Fe2PtNi (Cmmm) by DFT (r2SCAN) → net magnetic moment 1.73 μB per atom
MgCoO2 (P3m1) by DFT-PBEsol → net magnetic moment 0.74 μB per atom
MnSn₂ (I4/mcm), -1.5% isotropic strain within the (100) plane by DFT-PBEsol → net magnetic moment 0.64 μB per atom
VSn₂PtS₈, free-standing 2D crystal by hybrid DFT (HSE06) → net magnetic moment 0.08 μB per atom
VPtTe4 (P2/m), -2.4% uniaxial strain along [100] by PBE+D3(BJ) → net magnetic moment 0.28 μB per atom
CoNiAl₂ (P4/mmm) by DFT (r2SCAN) → net magnetic moment 0.18 μB per atom
cubic perovskite CaFeO₃ (Pm3̄m) by DFT-PBEsol (remark: doubtful: the k-mesh, or the interpolation on it, may be too coarse) → net magnetic moment 0.68 μB per atom
TmNiAs (F4̄3m), lattice fixed to that of TmNiSb by DFT (r2SCAN) → net magnetic moment 0.63 μB per atom
Y₃NiAlS₇ (P6₃) by LDA+U (remark: not the ground state; doubtful) → net magnetic moment 0.17 μB per atom
Fe4N (Pm-3m) by DFT (r2SCAN) → net magnetic moment 2.12 μB per atom [experiment: saturation moment per atom 1.8 μB (approximate, magnetometer)]
Mo2PTe2 (R-3m) by r2SCAN+rVV10 → net magnetic moment 0.22 μB per atom
SrRuO3 (Pnma) by DFT-PBE → net magnetic moment 0.39 μB per atom [experiment: saturation moment per atom 0.32 μB (GdFeO3-type orthorhombic perovskite, approximate)]
BaMnO₃ (R3m) by PBE+U → net magnetic moment 0.20 μB per atom
full-Heusler Co₂MnGa, -0.75% [110] uniaxial strain by DFT-PBE → net magnetic moment 1.03 μB per atom [experiment: unstrained Co2MnGa (cubic Heusler, Fm-3m): saturation moment per atom 1.01 μB]
La₂TiGaO₆ (P4/mmm), at 5 GPa by r2SCAN+D3(BJ)-ATM → net magnetic moment 0.08 μB per atom
MnTe (Fm3̄m) by WC+SOC (remark: not the ground state) → net magnetic moment 2.10 μB per atom
FePt₂Ni₉ (P4/mmm) by WC → net magnetic moment 0.77 μB per atom
FePtNi (P3m1), -2% biaxial strain in the (0001) plane by DFT-PBEsol → net magnetic moment 1.24 μB per atom
beta-NiMn by DFT-PBE → net magnetic moment 2.18 μB per atom
Ti₂CoCu (P4/mmm) by DFT-PBE → net magnetic moment 0.11 μB per atom
LiCrAsI (P3m1) by revPBE → net magnetic moment 0.75 μB per atom
NiO, sheet, -2% biaxial strain in its plane by DFT-PBE (remark: doubtful) → net magnetic moment 0.47 μB per atom
Li₂FeCuO₄ (I4̄m2) by PBE+U → net magnetic moment 0.67 μB per atom
Ca4Ni6SO16 (Fmm2) by DFT (r2SCAN) → net magnetic moment 0.00 μB per atom